{"compound": "Co₇Pd", "space_group": "P6̄m2, #187", "system": "+1% (101̄0) biaxial strain", "method": "PBEsol", "computed band gap Eg [eV]": 0.00}